DFT results

1. Y2ReAl3 in P6_3/mmc, No. 194: r2SCAN+rVV10 G 69 GPa, Young modulus 171 GPa
2. Zn2TiO4 in I-42d, No. 122: HSE06 calculated minimum vertical gap between the valence and conduction bands 5.00 eV [measured: Zn2TiO4 (cubic inverse spinel, Fd-3m): optical gap 3.44 eV (direct Tauc plot, phase assigned within multiphase powder, diffuse reflectance Tauc plot)]
3. Ag2In2SiS6 in Cc, No. 9: r2SCAN+rVV10 net magnetic moment μ 0.00 μ_B/atom
4. Li5GaGe2O8 in Cc: HSE06 calculated band gap 5.39 eV
5. TaRh in Pmma: r²SCAN mass per unit volume 14.99 g/cm3, decomposition energy ΔE_d (compound minus competing phases) 54 meV per atom, cohesive energy 7.17 eV per atom, total DOS at the Fermi energy 0.79 per eV per atom
6. Ba8Ti3Nb4O24 in P-3m1, No. 164, carriers: electrons: HSE06 without spin-orbit coupling, at 300 K HSE06 electron DOS effective mass without SOC 1.61 mₑ
7. Zr7O11N2 in P1, No. 1: the study of doping limits (r2SCAN, against HSE06's band edges) n-type doping limit below the CBM 1.51 eV, p-type pinning level E_pin − E_VBM 3.07 eV
8. Ba2V2O5(110) surface in P4/mmm, No. 123: r²SCAN specific surface energy 0.71 J/m2